Relaxed structures from a DFT study of Ti substituting for Si at the coincidence interface of C54 TiSi2(001) with N-terminated wurtzite AlN(000-1)

They can include metastable forms and reference structures, such as a clean host or a free molecule. Learned potentials proposed many of the starting structures, and made any amorphous part.

A periodic cell (Al36N36Si53Ti28), relaxed in r2SCAN with the first 30 atoms held:
153
Lattice="9.5153 0 0 4.7153 8.2648 0 1.3035 1.5472 25.1302" pbc="T T T"
N 5.257 5.02 20.749
N 11.582 5.033 20.733
N 3.676 2.253 20.753
N 8.428 5.037 20.828
N 9.986 7.765 20.846
N 6.824 7.767 20.883
N 6.841 2.275 20.965
N 10.032 2.282 20.958
N 13.161 7.754 20.977
Al 5.184 3.232 21.401
Al 11.701 3.245 21.384
Al 13.188 5.826 21.388
Al 6.824 5.908 21.403
Al 10.04 5.924 21.361
Al 8.422 8.72 21.412
Al 8.44 3.239 21.493
Al 11.546 8.679 21.51
Al 14.779 8.69 21.547
Si 3.765 4.089 23.588
Si 6.241 5.48 23.874
Si 10.752 5.456 23.879
Si 8.463 9.466 23.87
Ti 6.246 2.646 23.952
Ti 10.914 2.659 24.007
Si 8.569 3.918 23.984
Ti 8.534 6.824 24.014
Ti 13.298 6.858 23.999
Si 6.066 8.249 24.015
Si 11.073 8.272 23.987
Si 13.356 9.537 24.123
Ti 10.856 3.226 0.839
Si 1.413 0.494 0.945
Si 3.661 1.837 0.887
Ti 6.096 3.237 0.947
Si 3.751 4.625 0.938
Ti 8.442 7.361 0.931
Si 6.118 0.489 0.99
Si 8.464 1.832 0.996
Si 8.511 4.628 0.954
Si 6.03 5.978 0.979
Si 10.805 5.968 0.988
Ti 13.217 7.359 1.085
Si 3.776 0.522 3.062
Si 8.522 0.518 3.136
Si 1.311 1.866 3.057
Si 6.068 1.854 3.095
Ti 3.728 3.228 3.068
Ti 8.472 3.252 3.101
Si 6.131 4.634 3.102
Si 10.893 4.597 3.062
Si 3.682 5.939 3.134
Si 8.433 5.992 3.088
Ti 6.076 7.382 3.102
Ti 10.843 7.364 3.112
Ti 2.565 1.212 5.203
Ti 7.315 1.23 5.223
Si 4.972 2.629 5.216
Si 9.729 2.598 5.207
Si 2.515 3.938 5.208
Si 7.271 3.958 5.239
Ti 4.926 5.333 5.244
Ti 9.677 5.336 5.203
Si 7.327 6.71 5.213
Si 12.082 6.722 5.216
Si 4.884 8.078 5.233
Si 9.622 8.092 5.214
Ti 9.692 1.208 7.345
Ti 4.884 1.255 7.336
Si 2.595 2.627 7.327
Si 9.674 3.972 7.346
Si 9.678 6.73 7.338
Si 7.309 8.066 7.338
Si 12.032 8.101 7.301
Si 7.319 2.611 7.374
Si 4.868 3.927 7.402
Ti 12.108 5.349 7.355
Ti 7.294 5.352 7.399
Si 4.96 6.751 7.351
Si 6.11 0.602 9.299
Si 6.317 8.792 9.345
Si 10.867 6.048 9.366
Ti 13.247 7.433 9.443
Si 8.392 1.831 9.533
Ti 10.88 3.244 9.461
Si 8.615 4.646 9.491
Ti 6.215 3.4 9.566
Si 3.816 4.755 9.611
Si 6.054 6.147 9.581
Ti 8.527 7.365 9.578
Si 3.754 2.179 9.905
Ti 9.834 0.815 11.438
Si 7.287 5.556 11.546
Ti 9.905 5.66 11.588
Si 12.541 6.071 11.647
Ti 11.71 8.69 11.557
Ti 8.45 3.186 11.674
Si 9.028 8.691 11.693
Si 5.525 2.532 11.768
Si 11.02 3.297 11.884
N 3.643 5.869 13.409
N 6.797 5.882 13.353
N 5.249 8.639 13.431
N 8.432 8.655 13.441
N 5.226 3.087 13.476
N 2.084 3.131 13.581
N 11.619 8.601 13.632
N 8.372 3.131 13.684
N 9.957 5.901 13.657
Al 5.227 4.958 13.937
Al 6.816 7.72 13.944
Al 13.211 7.708 14.033
Al 3.651 2.202 14.06
Al 6.847 2.157 14.106
Al 9.967 2.184 14.067
Al 8.386 4.97 14.069
Al 11.559 4.998 14.058
Al 10.031 7.712 14.089
N 3.664 2.216 15.944
N 5.242 4.972 15.866
N 6.822 7.73 15.873
N 13.191 7.721 15.942
N 6.825 2.209 15.993
N 10.009 2.203 15.966
N 8.38 4.981 15.973
N 11.599 4.98 15.958
N 9.985 7.752 15.981
Al 2.068 3.138 16.489
Al 5.258 3.143 16.488
Al 8.415 3.138 16.503
Al 3.67 5.903 16.483
Al 6.815 5.911 16.478
Al 9.982 5.906 16.463
Al 5.241 8.645 16.515
Al 8.392 8.643 16.497
Al 11.59 8.645 16.516
N 5.269 3.161 18.379
N 8.431 3.153 18.43
N 11.589 3.154 18.38
N 6.826 5.934 18.371
N 9.994 5.923 18.363
N 13.185 5.931 18.373
N 8.392 8.66 18.386
N 11.595 8.67 18.44
N 14.748 8.671 18.435
Al 3.672 2.24 18.894
Al 5.253 5.003 18.897
Al 8.418 5.007 18.922
Al 11.585 5.006 18.867
Al 9.99 7.75 18.938
Al 6.847 2.246 18.995
Al 10.022 2.247 19.002
Al 13.172 7.746 19.015
Al 6.818 7.753 18.981

A periodic cell (Al36N36Si53Ti28), relaxed in r2SCAN with the first 30 atoms held:
153
Lattice="9.5153 0 0 4.7153 8.2648 0 1.3035 1.5472 25.1302" pbc="T T T"
N 5.257 5.02 20.749
N 11.582 5.033 20.733
N 3.676 2.253 20.753
N 8.428 5.037 20.828
N 9.986 7.765 20.846
N 6.824 7.767 20.883
N 6.841 2.275 20.965
N 10.032 2.282 20.958
N 13.161 7.754 20.977
Al 5.184 3.232 21.401
Al 11.701 3.245 21.384
Al 13.188 5.826 21.388
Al 6.824 5.908 21.403
Al 10.04 5.924 21.361
Al 8.422 8.72 21.412
Al 8.44 3.239 21.493
Al 11.546 8.679 21.51
Al 14.779 8.69 21.547
Si 3.765 4.089 23.588
Si 6.241 5.48 23.874
Si 10.752 5.456 23.879
Si 8.463 9.466 23.87
Ti 6.246 2.646 23.952
Ti 10.914 2.659 24.007
Si 8.569 3.918 23.984
Ti 8.534 6.824 24.014
Ti 13.298 6.858 23.999
Si 6.066 8.249 24.015
Si 11.073 8.272 23.987
Si 13.356 9.537 24.123
Ti 10.86 3.223 0.838
Si 1.412 0.489 0.942
Si 3.666 1.832 0.891
Ti 6.096 3.234 0.941
Si 3.756 4.623 0.938
Ti 8.443 7.355 0.938
Si 6.116 0.48 0.989
Si 8.467 1.831 0.991
Si 8.514 4.627 0.952
Si 6.031 5.968 0.98
Si 10.809 5.963 0.993
Ti 13.219 7.353 1.081
Si 3.787 0.515 3.069
Si 8.541 0.515 3.125
Si 1.325 1.862 3.057
Si 6.076 1.85 3.084
Ti 3.733 3.224 3.071
Ti 8.481 3.247 3.093
Si 6.144 4.631 3.091
Si 10.903 4.594 3.072
Si 3.69 5.936 3.136
Si 8.448 5.979 3.104
Ti 6.096 7.373 3.094
Ti 10.861 7.362 3.118
Ti 2.571 1.204 5.209
Ti 7.319 1.209 5.196
Si 4.979 2.614 5.206
Si 9.727 2.59 5.193
Si 2.527 3.934 5.229
Si 7.288 3.937 5.238
Ti 4.942 5.321 5.234
Ti 9.692 5.322 5.231
Si 7.342 6.723 5.229
Si 12.1 6.714 5.232
Si 4.888 8.05 5.213
Si 9.637 8.073 5.227
Ti 4.899 1.232 7.332
Ti 9.778 1.188 7.305
Si 2.659 2.637 7.349
Si 7.34 2.589 7.34
Si 5.004 6.74 7.348
Si 9.689 6.735 7.35
Si 12.129 8.148 7.346
Si 4.914 3.916 7.38
Si 9.694 3.915 7.379
Ti 7.327 5.352 7.382
Ti 12.124 5.351 7.379
Si 7.287 8.073 7.392
Si 6.158 0.626 9.297
Si 10.887 6.122 9.423
Ti 8.534 1.815 9.519
Ti 10.941 3.278 9.501
Si 8.65 4.623 9.488
Si 6.122 6.132 9.522
Ti 13.291 7.321 9.526
Ti 6.222 3.413 9.58
Si 3.868 4.673 9.605
Ti 8.519 7.392 9.583
Si 6.088 8.759 9.552
Si 3.685 1.983 9.818
Ti 11.54 8.342 11.528
Ti 8.5 3.322 11.639
Si 7.292 5.591 11.56
Ti 9.855 5.766 11.641
Si 14.201 8.904 11.57
Si 5.47 2.48 11.723
Si 12.543 5.881 11.71
Si 8.994 8.651 11.724
Si 11.351 3.698 11.843
N 5.208 8.683 13.338
N 6.756 5.903 13.366
N 5.24 3.066 13.454
N 3.64 5.87 13.477
N 8.386 8.668 13.455
N 8.405 3.117 13.634
N 2.082 3.159 13.552
N 11.609 8.608 13.631
N 9.934 5.915 13.733
Al 6.786 7.731 13.919
Al 5.221 4.945 13.952
Al 13.175 7.711 14.041
Al 3.648 2.214 14.054
Al 6.864 2.154 14.095
Al 9.996 2.22 14.068
Al 8.365 4.974 14.054
Al 11.534 5.025 14.113
Al 10.009 7.733 14.09
N 3.658 2.228 15.939
N 5.236 4.967 15.876
N 6.792 7.747 15.852
N 13.192 7.734 15.941
N 6.832 2.219 15.98
N 10.015 2.208 15.953
N 8.36 4.978 15.967
N 11.59 4.986 15.993
N 9.973 7.772 15.986
Al 2.071 3.145 16.504
Al 5.259 3.143 16.49
Al 8.412 3.146 16.508
Al 3.67 5.909 16.488
Al 6.802 5.917 16.471
Al 9.961 5.918 16.454
Al 5.233 8.654 16.531
Al 8.376 8.654 16.49
Al 11.582 8.655 16.516
N 5.269 3.16 18.378
N 8.431 3.155 18.429
N 11.585 3.155 18.386
N 6.821 5.942 18.365
N 9.984 5.929 18.358
N 13.183 5.939 18.375
N 8.382 8.665 18.38
N 11.591 8.675 18.438
N 14.743 8.678 18.439
Al 3.67 2.241 18.897
Al 5.25 5.006 18.898
Al 8.413 5.013 18.923
Al 11.579 5.013 18.865
Al 9.983 7.754 18.936
Al 6.846 2.248 19.001
Al 10.02 2.251 19.013
Al 6.814 7.757 18.985
Al 13.166 7.75 19.021

A slab (Al36N36Si53Ti28, net moment 5.9 μB), relaxed in r2SCAN with the first 30 atoms held:
153
Lattice="9.5153 0 0 4.7153 8.2648 0 0 0 36.82" pbc="T T F"
N 11.582 5.033 13.535
N 3.676 2.253 13.556
N 5.257 5.02 13.551
N 8.428 5.037 13.63
N 9.986 7.765 13.648
N 6.824 7.767 13.685
N 6.841 2.275 13.767
N 10.032 2.282 13.76
N 13.161 7.754 13.779
Al 3.707 0.455 14.214
Al 2.186 3.245 14.186
Al 5.184 3.232 14.203
Al 3.673 5.826 14.19
Al 6.824 5.908 14.205
Al 10.04 5.924 14.163
Al 0.548 0.425 14.349
Al 6.831 0.414 14.312
Al 8.44 3.239 14.296
Si 3.765 4.089 16.39
Si 3.748 1.201 16.672
Si 6.241 5.48 16.676
Si 10.752 5.456 16.682
Si 6.358 0.007 16.789
Ti 6.246 2.646 16.754
Ti 10.914 2.659 16.809
Si 8.569 3.918 16.786
Ti 8.534 6.824 16.816
Ti 13.298 6.858 16.801
Si 6.066 8.249 16.817
Si 8.641 1.272 16.925
N 3.696 0.432 6.528
N 8.441 3.187 6.499
N 3.669 5.942 6.545
N 0.526 0.437 6.555
N 6.869 0.432 6.555
N 2.096 3.186 6.564
N 5.265 3.186 6.576
N 6.841 5.941 6.559
N 10.014 5.939 6.577
Al 3.642 2.225 6.865
Al 6.913 2.297 6.88
Al 10.008 2.322 6.859
Al 8.397 4.971 6.864
Al 11.655 5.004 6.868
Al 5.232 5.07 6.871
Al 13.173 7.72 6.882
Al 6.877 7.775 6.862
Al 9.947 7.81 6.881
N 6.842 2.248 8.828
N 10.021 2.239 8.833
N 3.698 2.28 8.841
N 5.268 4.997 8.841
N 8.435 5.028 8.835
N 11.573 5.025 8.845
N 6.791 7.782 8.83
N 10.029 7.77 8.83
N 13.168 7.815 8.829
Al 3.69 0.428 9.231
Al 2.085 3.178 9.25
Al 3.665 5.951 9.218
Al 0.517 0.438 9.348
Al 6.874 0.435 9.345
Al 5.275 3.176 9.316
Al 8.442 3.177 9.264
Al 6.841 5.947 9.273
Al 10.006 5.944 9.311
N 3.693 0.416 11.196
N 2.082 3.177 11.204
N 5.286 3.175 11.234
N 3.671 5.964 11.188
N 6.847 5.952 11.212
N 10.001 5.952 11.223
N 0.515 0.435 11.294
N 6.877 0.437 11.289
N 8.438 3.177 11.253
Al 11.599 5.026 11.628
Al 3.679 2.255 11.652
Al 5.258 5.029 11.651
Al 8.423 5.027 11.695
Al 6.833 7.773 11.734
Al 9.986 7.777 11.714
Al 6.856 2.273 11.765
Al 10.032 2.275 11.756
Al 13.174 7.762 11.775
Si 4.943 3.349 18.822
Ti 12.136 4.735 18.781
Ti 5.009 0.601 18.869
Si 2.698 2 18.871
Si 7.4 1.995 18.93
Si 9.736 3.336 18.93
Ti 7.375 4.736 18.892
Si 5.035 6.124 18.878
Si 9.793 6.127 18.888
Si 7.311 7.478 18.908
Si 12.085 7.475 18.92
Ti 9.78 0.596 19.03
Ti 2.629 0.615 21.027
Si 5.056 2.013 21
Si 2.585 3.359 20.987
Ti 5.008 4.719 21.027
Ti 9.745 4.749 21.043
Si 7.399 6.132 21.046
Si 12.173 6.092 21.005
Si 9.709 7.485 21.017
Ti 7.409 0.59 21.053
Si 9.79 2.018 21.088
Si 7.34 3.349 21.062
Si 4.958 7.436 21.088
Ti 3.824 2.681 23.122
Si 10.989 4.043 23.144
Ti 10.936 6.789 23.133
Si 8.572 8.181 23.13
Si 1.424 1.272 23.174
Si 6.167 1.278 23.151
Ti 8.571 2.683 23.199
Si 6.231 4.098 23.219
Si 3.779 5.417 23.163
Si 8.514 5.414 23.175
Ti 6.179 6.785 23.204
Si 13.342 8.184 23.186
Si 3.815 1.269 25.202
Si 11.007 8.173 25.248
Si 8.558 1.272 25.325
Ti 6.188 2.643 25.31
Ti 10.958 2.671 25.311
Si 3.861 4.083 25.276
Si 8.534 4.103 25.333
Si 10.942 5.389 25.258
Ti 8.58 6.829 25.29
Ti 13.337 6.801 25.33
Si 6.179 8.194 25.312
Si 6.098 5.454 25.526
Ti 5.003 0.61 27.311
Si 2.787 1.904 27.378
Si 9.691 3.394 27.444
Si 4.97 3.518 27.442
Si 9.877 6.15 27.363
Si 7.24 7.526 27.448
Ti 9.854 0.745 27.484
Si 7.381 1.913 27.458
Ti 12.094 4.627 27.46
Si 12.248 7.437 27.498
Ti 7.48 4.72 27.616
Ti 5.018 6.142 28.037
Si 1.58 2.651 29.268
Si 8.589 6.895 29.323
Si 6.199 2.901 29.424
Ti 6.318 0.148 29.502
Ti 10.082 4.914 29.549
Ti 8.636 2.377 29.619
Si 12.377 6.085 29.61
Si 13.614 8.046 29.679
Si 7.595 4.713 30.297

A slab (Al36N36Si53Ti28, net moment 5 μB), relaxed in r2SCAN with the first 30 atoms held:
153
Lattice="9.5153 0 0 4.7153 8.2648 0 0 0 36.82" pbc="T T F"
N 11.582 5.033 13.535
N 3.676 2.253 13.556
N 5.257 5.02 13.551
N 8.428 5.037 13.63
N 9.986 7.765 13.648
N 6.824 7.767 13.685
N 6.841 2.275 13.767
N 10.032 2.282 13.76
N 13.161 7.754 13.779
Al 3.707 0.455 14.214
Al 2.186 3.245 14.186
Al 5.184 3.232 14.203
Al 3.673 5.826 14.19
Al 6.824 5.908 14.205
Al 10.04 5.924 14.163
Al 0.548 0.425 14.349
Al 6.831 0.414 14.312
Al 8.44 3.239 14.296
Si 3.765 4.089 16.39
Si 3.748 1.201 16.672
Si 6.241 5.48 16.676
Si 10.752 5.456 16.682
Si 6.358 0.007 16.789
Ti 6.246 2.646 16.754
Ti 10.914 2.659 16.809
Si 8.569 3.918 16.786
Ti 8.534 6.824 16.816
Ti 13.298 6.858 16.801
Si 6.066 8.249 16.817
Si 8.641 1.272 16.925
N 3.696 0.432 6.529
N 8.441 3.187 6.5
N 3.669 5.942 6.546
N 0.526 0.437 6.555
N 6.869 0.432 6.555
N 2.096 3.186 6.564
N 5.265 3.187 6.576
N 6.841 5.941 6.559
N 10.013 5.939 6.577
Al 3.642 2.225 6.865
Al 6.913 2.297 6.88
Al 10.008 2.322 6.859
Al 8.395 4.972 6.864
Al 11.655 5.005 6.869
Al 5.234 5.07 6.87
Al 13.173 7.72 6.882
Al 6.878 7.774 6.862
Al 9.947 7.809 6.881
N 6.842 2.248 8.828
N 10.021 2.239 8.833
N 3.698 2.281 8.841
N 5.267 4.997 8.841
N 8.436 5.028 8.835
N 11.573 5.024 8.845
N 6.791 7.783 8.83
N 10.029 7.77 8.83
N 13.169 7.815 8.829
Al 3.69 0.428 9.231
Al 3.665 5.951 9.218
Al 0.517 0.438 9.348
Al 6.874 0.435 9.345
Al 2.085 3.178 9.252
Al 5.275 3.177 9.316
Al 8.442 3.177 9.264
Al 6.841 5.947 9.271
Al 10.006 5.944 9.311
N 3.693 0.416 11.196
N 2.082 3.177 11.205
N 5.286 3.175 11.234
N 3.671 5.964 11.188
N 6.847 5.952 11.212
N 10.001 5.952 11.223
N 0.515 0.435 11.294
N 6.877 0.437 11.289
N 8.438 3.177 11.253
Al 11.599 5.026 11.629
Al 3.679 2.254 11.653
Al 5.259 5.029 11.65
Al 8.423 5.027 11.694
Al 6.833 7.773 11.733
Al 9.986 7.777 11.714
Al 6.856 2.273 11.765
Al 10.032 2.275 11.756
Al 13.173 7.762 11.775
Si 4.942 3.347 18.823
Ti 12.135 4.735 18.782
Ti 5.009 0.601 18.87
Si 2.697 2 18.873
Si 7.399 1.994 18.93
Si 9.736 3.334 18.929
Ti 7.375 4.736 18.892
Si 5.034 6.124 18.879
Si 9.793 6.129 18.887
Si 7.311 7.479 18.909
Si 12.085 7.476 18.92
Ti 9.78 0.596 19.03
Ti 2.627 0.615 21.031
Si 5.058 2.013 21.005
Si 2.583 3.358 20.991
Ti 5.006 4.718 21.024
Ti 9.745 4.748 21.037
Si 7.394 6.13 21.045
Si 12.169 6.094 21.007
Si 9.705 7.484 21.019
Ti 7.408 0.591 21.054
Si 9.794 2.018 21.088
Si 7.341 3.349 21.06
Si 4.957 7.436 21.09
Ti 3.821 2.68 23.127
Si 10.978 4.047 23.143
Ti 10.933 6.794 23.141
Si 8.572 8.19 23.134
Si 1.422 1.266 23.184
Si 6.165 1.267 23.159
Ti 8.57 2.674 23.196
Si 6.226 4.091 23.214
Si 3.779 5.421 23.154
Si 8.518 5.413 23.164
Ti 6.18 6.787 23.208
Si 13.341 8.186 23.188
Si 3.805 1.266 25.222
Si 8.575 1.262 25.331
Ti 6.19 2.635 25.306
Ti 10.955 2.678 25.304
Si 3.845 4.088 25.266
Si 8.537 4.095 25.298
Si 10.953 5.404 25.259
Ti 8.565 6.826 25.273
Ti 13.343 6.799 25.319
Si 10.997 8.165 25.284
Si 6.197 8.19 25.352
Si 6.077 5.444 25.51
Si 9.809 6.121 27.325
Ti 4.99 0.676 27.369
Si 2.75 1.938 27.38
Si 7.403 1.896 27.449
Si 9.681 3.403 27.441
Si 4.95 3.533 27.4
Ti 9.857 0.745 27.529
Ti 12.088 4.649 27.462
Ti 7.464 4.677 27.544
Si 12.321 7.418 27.491
Si 7.302 7.519 27.496
Ti 5.119 6.102 28.146
Si 1.561 2.727 29.279
Si 8.952 7.271 29.279
Si 6.164 2.86 29.374
Ti 6.587 0.282 29.502
Ti 10.017 5.007 29.543
Ti 8.613 2.435 29.634
Si 12.377 6.131 29.586
Si 13.78 8.015 29.78
Si 7.416 4.795 30.116

A slab (Al36N36Si53Ti28, net moment 5.8 μB), relaxed in r2SCAN with the first 30 atoms held:
153
Lattice="9.5153 0 0 4.7153 8.2648 0 0 0 36.82" pbc="T T F"
N 11.582 5.033 13.535
N 3.676 2.253 13.556
N 5.257 5.02 13.551
N 8.428 5.037 13.63
N 9.986 7.765 13.648
N 6.824 7.767 13.685
N 6.841 2.275 13.767
N 10.032 2.282 13.76
N 13.161 7.754 13.779
Al 3.707 0.455 14.214
Al 2.186 3.245 14.186
Al 5.184 3.232 14.203
Al 3.673 5.826 14.19
Al 6.824 5.908 14.205
Al 10.04 5.924 14.163
Al 0.548 0.425 14.349
Al 6.831 0.414 14.312
Al 8.44 3.239 14.296
Si 3.765 4.089 16.39
Si 3.748 1.201 16.672
Si 6.241 5.48 16.676
Si 10.752 5.456 16.682
Si 6.358 0.007 16.789
Ti 6.246 2.646 16.754
Ti 10.914 2.659 16.809
Si 8.569 3.918 16.786
Ti 8.534 6.824 16.816
Ti 13.298 6.858 16.801
Si 6.066 8.249 16.817
Si 8.641 1.272 16.925
N 3.696 0.432 6.529
N 8.441 3.187 6.5
N 3.669 5.942 6.546
N 0.527 0.437 6.556
N 6.869 0.432 6.555
N 2.096 3.186 6.564
N 5.265 3.187 6.576
N 6.841 5.941 6.558
N 10.013 5.938 6.577
Al 3.642 2.225 6.866
Al 6.912 2.297 6.88
Al 10.008 2.322 6.859
Al 8.395 4.972 6.863
Al 11.655 5.005 6.869
Al 5.235 5.071 6.87
Al 13.173 7.72 6.882
Al 6.877 7.772 6.861
Al 9.948 7.809 6.882
N 6.842 2.248 8.829
N 10.021 2.239 8.833
N 3.698 2.281 8.841
N 5.267 4.997 8.842
N 8.436 5.028 8.835
N 11.573 5.024 8.845
N 6.791 7.783 8.83
N 10.029 7.77 8.83
N 13.168 7.814 8.829
Al 3.69 0.428 9.231
Al 3.666 5.951 9.218
Al 0.517 0.437 9.348
Al 6.874 0.435 9.345
Al 2.085 3.178 9.252
Al 5.274 3.177 9.316
Al 8.442 3.177 9.264
Al 6.841 5.947 9.271
Al 10.006 5.944 9.31
N 3.693 0.416 11.196
N 2.082 3.177 11.206
N 5.285 3.175 11.234
N 3.671 5.963 11.188
N 6.847 5.952 11.212
N 10.001 5.952 11.223
N 0.515 0.435 11.293
N 6.877 0.436 11.29
N 8.438 3.177 11.253
Al 5.259 5.029 11.65
Al 11.599 5.026 11.628
Al 3.679 2.254 11.653
Al 8.423 5.027 11.694
Al 6.833 7.773 11.733
Al 9.986 7.777 11.714
Al 6.856 2.273 11.764
Al 10.032 2.274 11.756
Al 13.173 7.762 11.775
Si 4.941 3.348 18.82
Ti 12.134 4.733 18.784
Ti 5.01 0.6 18.874
Si 2.698 2.001 18.878
Si 7.399 1.992 18.925
Si 9.737 3.337 18.93
Ti 7.374 4.739 18.888
Si 5.033 6.125 18.871
Si 9.793 6.126 18.891
Si 7.311 7.481 18.908
Si 12.083 7.471 18.921
Ti 9.779 0.598 19.024
Ti 2.631 0.611 21.036
Ti 7.402 0.594 21.049
Si 5.041 2.018 21.01
Si 7.345 3.346 21.039
Si 2.583 3.354 21.006
Ti 5.002 4.724 21.015
Ti 9.751 4.745 21.049
Si 7.404 6.131 21.04
Si 12.173 6.091 21.013
Si 9.71 7.484 21.029
Si 9.794 2.013 21.081
Si 4.952 7.436 21.072
Si 6.166 1.287 23.143
Ti 10.936 6.779 23.149
Si 1.423 1.28 23.179
Ti 3.821 2.685 23.165
Ti 8.571 2.687 23.175
Si 6.222 4.078 23.167
Si 10.998 4.054 23.177
Si 3.771 5.386 23.172
Si 8.521 5.413 23.171
Ti 6.173 6.792 23.177
Si 8.573 8.182 23.151
Si 13.337 8.189 23.162
Si 10.949 8.183 25.248
Si 3.801 1.258 25.255
Si 8.558 1.293 25.297
Ti 6.165 2.671 25.281
Ti 10.947 2.656 25.326
Si 8.57 4.087 25.322
Si 6.16 5.393 25.324
Si 10.92 5.391 25.335
Ti 8.56 6.811 25.311
Ti 13.316 6.812 25.284
Si 6.197 8.203 25.29
Si 3.844 4.055 25.396
Si 7.33 1.966 27.349
Ti 5.022 0.577 27.372
Si 2.764 1.876 27.449
Si 9.653 3.345 27.439
Si 5.01 6.2 27.382
Si 12.111 7.601 27.383
Ti 9.813 0.642 27.457
Si 9.789 6.149 27.47
Si 7.326 7.55 27.469
Si 4.951 3.306 27.555
Ti 7.382 4.724 27.558
Ti 12.1 4.696 27.604
Si 1.397 2.435 29.284
Ti 8.425 2.09 29.508
Ti 5.191 5 29.501
Si 8.246 6.557 29.474
Ti 10.809 7.348 29.511
Si 13.404 7.483 29.506
Ti 9.939 4.71 29.585
Si 12.348 5.422 30.199
Si 7.514 4.42 30.291

A slab (Al36N36Si54Ti27, net moment 5 μB), relaxed in r2SCAN with the first 30 atoms held:
153
Lattice="9.5153 0 0 4.7153 8.2648 0 0 0 36.82" pbc="T T F"
N 11.582 5.033 13.535
N 3.676 2.253 13.556
N 5.257 5.02 13.551
N 8.428 5.037 13.63
N 9.986 7.765 13.648
N 6.824 7.767 13.685
N 6.841 2.275 13.767
N 10.032 2.282 13.76
N 13.161 7.754 13.779
Al 3.707 0.455 14.214
Al 2.186 3.245 14.186
Al 5.184 3.232 14.203
Al 3.673 5.826 14.19
Al 6.824 5.908 14.205
Al 10.04 5.924 14.163
Al 0.548 0.425 14.349
Al 6.831 0.414 14.312
Al 8.44 3.239 14.296
Si 3.765 4.089 16.39
Si 3.748 1.201 16.672
Si 6.241 5.48 16.676
Si 10.752 5.456 16.682
Si 6.358 0.007 16.789
Ti 6.246 2.646 16.754
Ti 10.914 2.659 16.809
Si 8.569 3.918 16.786
Ti 8.534 6.824 16.816
Ti 13.298 6.858 16.801
Si 6.066 8.249 16.817
Si 8.641 1.272 16.925
N 3.695 0.432 6.527
N 8.441 3.187 6.498
N 3.669 5.942 6.543
N 0.527 0.437 6.555
N 6.869 0.432 6.553
N 2.096 3.186 6.563
N 5.265 3.187 6.575
N 6.841 5.941 6.559
N 10.013 5.938 6.576
Al 3.645 2.223 6.866
Al 6.912 2.297 6.879
Al 10.005 2.32 6.861
Al 8.392 4.973 6.861
Al 11.655 5.008 6.869
Al 5.237 5.072 6.868
Al 13.174 7.72 6.881
Al 6.878 7.77 6.859
Al 9.947 7.809 6.88
N 6.842 2.248 8.828
N 10.023 2.24 8.831
N 3.696 2.281 8.839
N 5.265 4.996 8.842
N 8.438 5.026 8.835
N 11.573 5.022 8.843
N 6.791 7.785 8.83
N 10.028 7.77 8.829
N 13.169 7.814 8.828
Al 3.689 0.428 9.231
Al 3.666 5.95 9.218
Al 0.517 0.438 9.348
Al 6.874 0.434 9.344
Al 2.084 3.178 9.257
Al 5.274 3.177 9.316
Al 8.442 3.177 9.264
Al 6.841 5.947 9.264
Al 10.006 5.943 9.31
N 3.693 0.417 11.195
N 2.082 3.177 11.207
N 5.285 3.174 11.234
N 3.671 5.964 11.188
N 6.847 5.952 11.209
N 10.001 5.952 11.223
N 0.515 0.435 11.293
N 6.877 0.436 11.289
N 8.438 3.176 11.253
Al 5.259 5.029 11.649
Al 11.6 5.026 11.63
Al 3.679 2.254 11.654
Al 8.422 5.027 11.693
Al 6.833 7.772 11.732
Al 9.986 7.777 11.714
Al 6.856 2.273 11.765
Al 10.032 2.274 11.758
Al 13.174 7.762 11.775
Si 4.941 3.348 18.819
Ti 12.133 4.733 18.785
Ti 5.01 0.6 18.873
Si 2.696 2 18.876
Si 7.399 1.991 18.925
Si 9.736 3.337 18.929
Ti 7.373 4.737 18.887
Si 5.033 6.124 18.872
Si 9.792 6.126 18.89
Si 7.312 7.48 18.907
Si 12.083 7.471 18.92
Ti 9.779 0.596 19.025
Ti 2.631 0.61 21.034
Si 5.043 2.015 21.008
Si 7.344 3.347 21.04
Si 2.585 3.354 21.003
Ti 5.002 4.723 21.016
Ti 9.751 4.746 21.047
Si 7.4 6.13 21.038
Si 12.173 6.09 21.012
Si 9.713 7.483 21.024
Ti 7.406 0.592 21.051
Si 9.793 2.014 21.079
Si 4.95 7.437 21.079
Si 6.165 1.283 23.137
Ti 10.938 6.777 23.145
Si 8.573 8.174 23.144
Si 1.416 1.278 23.173
Ti 3.822 2.683 23.158
Ti 8.566 2.68 23.175
Si 10.993 4.046 23.167
Si 6.226 4.085 23.167
Si 3.767 5.394 23.169
Si 8.518 5.416 23.168
Ti 6.172 6.787 23.18
Si 13.343 8.189 23.182
Si 3.81 1.244 25.241
Si 8.53 1.302 25.316
Ti 6.173 2.671 25.268
Ti 10.953 2.658 25.32
Si 8.554 4.083 25.307
Si 10.927 5.387 25.311
Ti 8.565 6.808 25.308
Ti 13.327 6.792 25.323
Si 6.192 8.209 25.284
Si 10.96 8.185 25.25
Si 3.859 4.06 25.378
Si 6.128 5.394 25.352
Ti 4.978 0.496 27.379
Si 2.737 1.83 27.425
Si 7.276 1.951 27.41
Si 9.632 3.362 27.432
Si 9.806 6.086 27.442
Si 12.099 7.572 27.386
Ti 9.808 0.676 27.451
Si 4.887 3.082 27.476
Ti 12.055 4.656 27.538
Ti 7.398 4.764 27.541
Si 5.101 6.372 27.504
Si 7.297 7.543 27.451
Si 5.124 4.694 29.162
Si 1.458 2.509 29.271
Si 8.364 6.691 29.43
Ti 8.457 2.268 29.534
Ti 10.918 7.219 29.532
Si 13.33 7.864 29.463
Ti 9.931 4.717 29.603
Si 12.591 5.468 30.097
Si 7.317 4.581 30.216
